{"compound": "HfO2", "space_group": "Pca21", "system": "La on Hf's site, charge +2, spin 3/2, about C1 symmetry, nucleus: La with 8 O at 2.28 to 2.95 Å, part of the defect, 4.67 Å from the atom with the most spin", "method": "r2SCAN on HSE06 geometries", "remark": "a lower, rearranged state exists; the ground state is unsure; the defect's images may have set the spin's place; the electron may be partly the host's own", "net spin on the atom (in its Voronoi cell) [electrons]": 0.046}
{"compound": "4H-SiC", "space_group": "P63mc", "system": "S on Si's site, 4H polytype, charge -1, spin 1/2, on the quasi-cubic site of Si, about Cs symmetry, nucleus: Si with 4 C at 1.88 to 1.89 Å, 1.88 Å from the atom with the most spin, mean of 2 alike", "method": "hybrid DFT (HSE06)", "net spin on the atom (in its Voronoi cell) [electrons]": 0.017, "net s spin on the atom (in its PAW sphere) [electrons]": -0.001, "net d spin on the atom (in its PAW sphere) [electrons]": 0.005}